monoclinic TaNb₃Al₁₂ in P2/m; rev-vdW-DF2; near-Fermi-level density of states (DOS, window half-width ≈ 0.4 eV): 0.175 states/eV per atom